Computed values

MgZnTe2 (P3m1), N substituting for Te (next to 3 Mg and 1 Zn), 1 in 18 / revPBE+D3(BJ) (remark: doubtful: it includes the strain energy of another functional's geometry) / substitution energy E_sub: 1.31 eV
cubic ZrN(001), film 13.8 angstroms in thickness / PBEsol (remark: doubtful: it includes the strain energy of another functional's geometry) / specific surface energy: 1.63 J m⁻²
Co2AgCu(010) (Cm), film 7.7 angstroms in thickness / PBEsol / avg. NN distance r_NN: 2.383 Å / geometric slab thickness excluding atomic radii: 6.774 Å / shortest interatomic contact: 2.268 Å
Ba3SrIn2Ta2O12 (I4mm) / MACE-MPA-0 (machine-learned potential) / E_form: -2.76 eV/atom